First-principles data

Within RPBE//rev-vdW-DF2, the reaction AlF2I* → AlFI* + F* on Al-terminated Ni2Al3(10-11) (remark: this method puts whole depositions too far uphill) is found to have a reaction energy (each species adsorbed separately) of 0.21 eV.
Within r2SCAN+rVV10, a shorted MIM capacitor with a wurtzite Ga0.67Sc0.33N(0001) dielectric and Ta(110) electrodes (8 cation planes thick, ordered alloy with zigzag chains of the rarer cation, bcc Ta strained to fit the film, single domain, planes counted from the interface that the polarization points away from) (remark: not checked against measurements; the electrode is strained by up to 6.4%; an interface reacted) is found to have a density of states at the Fermi level in cation plane 7 of 0.040 per eV per cation and a density of states at the Fermi level in cation plane 8 of 0.14 per eV per cation.
An In atom (bonded to 5 O at 2.11 to 2.18 Å) in a-In–Ga–Zn–O with cation ratio In:Ga:Zn = 10:1:1 (melt-quench model no. 7, without defects) was studied in r2SCAN (remark: such values missed their lab check, which had only other elements; a learned potential made the glass), where its quadrupole coupling C_Q of ¹¹⁵In equals 207 MHz and its field-gradient asymmetry η equals 0.77.
Within DD-PBE0 on HSE06 geometries, In on the Sn site in rutile stannic oxide [P4_2/mnm] (charge +1, spin 1, about C2v symmetry, nucleus: Sn with 6 O at 2.05 to 2.08 Å, 3.64 Å from the atom with the most spin, mean of 4 alike) is found to have a net spin on the atom (in its Voronoi cell) of -0.001 electrons.
Within r2SCAN, an O atom (bonded to 2 Ga and 1 Zn; 3.98 Å from the defect) at interstitial H (charge -1; as a hydroxyl; nearest metals Zn at 2.3 Å, Ga at 2.3 Å, In at 2.5 Å, Ga at 2.8 Å and Ga at 3.0 Å) in a-In–Ga–Zn–O with cation ratio In:Ga:Zn = 1:4:1 (remark: such values missed their lab check; a learned potential made the glass; metals trap two of the electrons, and in HSE06 such forms are almost never as stable as charge +1) is found to have a quadrupole coupling C_Q of ¹⁷O of 4.23 MHz and a field-gradient asymmetry η of 0.28.
Ni on the Ti site in tetragonal BTO [P4mm] (dopant-favourable growth limit, (Δμ_Ni, Δμ_Ti) = (-1, -8.26) eV with respect to the elements) was studied in r2SCAN with HSE06 band edges (remark: the perfect host is probably unstable at 0 K; a lower state may be missing; not checked against measurements), where its formation energy with Fermi level at valence band top (charge +2) equals 0.68 eV.
An O atom (neighbours Zn at 1.98 Å (which has 4 O), Ga at 2.05 Å (4 O), In at 2.12 Å (6 O), Zn at 2.13 Å (5 O); 2.41 Å from the defect) at interstitial H (charge -1; as H on metal; nearest metals Ga at 1.6 Å, In at 1.9 Å, Zn at 2.7 Å, Zn at 3.0 Å and Ga at 3.2 Å) in a-In–Ga–Zn–O with cation ratio In:Ga:Zn = 2:1:3 was studied in HSE06 on r2SCAN geometries (remark: such values missed their lab check; a learned potential made the glass; usually not the lowest form at this charge), where its quadrupole coupling C_Q of ¹⁷O equals 4.17 MHz and its field-gradient asymmetry η equals 0.33.
Within HSE06, V_As close to the interface of Al2O3 and As-terminated GaAs(001) (6.5 Å into the GaAs from interface 1, the upper As-terminated (001) face of GaAs against Al2O3, at a site bonded to 4 Ga) (remark: one site in one model; a metastable level; the defect moves or rebonds away from this site; not converged with the cell's size; this method missed its lab check) is found to have a transition level above valence band of GaAs (-1/-2) of 1.08 eV, a transition level below conduction band of GaAs (-1/-2) of 0.16 eV, a transition level above valence band of amorphous Al2O3 (-1/-2) of 5.02 eV, a transition level below conduction band of amorphous Al2O3 (-1/-2) of 0.42 eV, a transition level above valence band of GaAs (-2/-3) of 0.55 eV and a transition level below conduction band of GaAs (-2/-3) of 0.70 eV.
The reaction O-H* + TiCl4 → O-TiCl3* + HCl (first ligand exchange) on monoclinic ZrO2(-111) bearing 2.3 terminal OH, 2.3 bridging OH and 2.3 H2O per nm² (hydroxylated) (calculated in a cell of 1.33 square nanometers) was studied in r2SCAN+rVV10 (remark: other bonds change too), where its zero-point correction to the activation barrier (from the adsorbed state) equals -0.05 eV, its zero-point correction to the transition-state energy (relative to the separated reactants) equals -0.01 eV and its zero-point correction to the reaction energy (from the separated reactants to the separated products) equals -0.11 eV.
A Ga atom (bonded to 4 O; 3.29 Å from the defect) at an O vacancy (charge 0; the missing O was bonded to 2 Ga and 1 Zn; nearest metals Ga at 1.5 Å, Ga at 1.5 Å, Zn at 2.3 Å, Ga at 2.9 Å and Ga at 3.3 Å) in a-GaZnO (Ga:Zn = 2:1) was studied in r2SCAN (remark: not checked against measurements; a learned potential made the glass; with the core hole its sign may differ), where its initial-state Ga 1s binding-energy shift (relative to its element's mean in the defect-free film) equals -0.09 eV and its initial-state Ga 1s binding-energy shift (relative to the same atom without the defect) equals 0.08 eV.
Within binary-encounter-Bethe (BEB) theory on Hartree-Fock orbitals with an ωB97M-V threshold, gaseous Ga(NHMe)3 (name: tris(methylamido)gallium) (remark: this method missed its lab check) is found to have a peak total electron-impact ionization cross section of 18.6 Å².
An ordered monolayer of the alcohol C4H10O (R-OH → RO* + ½ H2, R = butyl) on bare (100)-oriented TiN surface (1-molecule cell, 3.74 molecules/nm²) was studied in r2SCAN+rVV10 on rev-vdW-DF2 geometries (remark: not checked against measurements), where its reaction energy per molecule (from the uncoated surface and the gas, negative if favourable) equals -1.78 eV and its work function of the uncoated surface equals 2.80 eV.